Calculated properties

With PBEsol, we obtain for tetragonal Cs₂AuI in P4/mmm a formation energy of -0.9 eV per atom.
Calculations on GaPOS3 in P1 (+2.4% uniaxial strain along [001]) with evGW@r2SCAN yield a computed smallest direct gap of 5.526 eV.
With r²SCAN, we obtain for tetragonal SnGe₂SiS₈ in P-4 a density of 3.054 g/cm³, a mean distance to the nearest neighbour of 2.202 Å, a lattice constant a of 5.680 Å, a lattice constant c of 9.245 Å and a mean distance from the S site to its 2 nearest neighbours of 2.252 Å.
Calculations on cubic Au₃Rh in Pm-3m with r²SCAN (remark: without LO-TO splitting) yield a highest zone-center phonon of 172 cm⁻¹.